First-principles data

hexagonal Ru (ruthenium) (P6₃/mmc, No. 194), decohesion at a (0001) layer of osmium atoms substituting for ruthenium, Os areal density 3.95 nm⁻², i.e. 1 per 4 in-plane primitive cells, uncharged cell, interlayer spacing 2.13 Å at the cut | PBEsol on rescaled r²SCAN geometries (remark: not checked against measurements) | relaxed cleavage energy (sum over both faces) 6.20 J/m²
cubic LiF (lithium fluoride) (Fm3̄m, No. 225), cleavage along the (210) plane, cleavage across an interplanar gap of 0.89 Å, exposing Li and F atoms on each side | DFT-r2SCAN (remark: not checked against measurements) | relaxed work of separation W_sep in the 1×1 surface cell (both surfaces combined) 1.432 J/m² | rigid W_sep (both faces together, unrelaxed) 1.691 J/m² | maximum traction under rigid separation 12.5 GPa | crack opening at the maximum of the traction–separation curve 0.45 Å | rigid W_sep per broken bond 0.31 eV